KLi3SiO4 in I41/a by r²SCAN → magnetic moment 0.0 μB per atom